First-principles data

Within LAK, F substituting for O in a TiN(001)/monoclinic HfO₂(010)/TiN(001) stack carrying 3.7 extra O atoms per nm² (2.0 Å from the outermost atomic plane of the electrode at interface 1, coordinated by 2 Hf and 1 Ti, 9.4×10¹³ cm⁻²) (remark: one site in one model; only its sign was checked against measurements) is found to have a change in n-type Schottky barrier height, ΔSBH_n (positive with rising EWF) of -0.15 eV.
Within PBEsol, substitutional Mg on the Zr site in the TiN(001)/m-ZrO₂(010)/TiN(001) MIM stack, O-rich by 5.5 per nm² (7-fold O-coordinated site in m-ZrO₂, 3.2 Å from the electrode's outermost plane at interface 1, 9.2×10¹³ cm⁻²) (remark: one site in one model; only its sign was checked against measurements) is found to have a change in n-type Schottky barrier height, ΔSBH_n (positive with rising EWF) of 0.18 eV.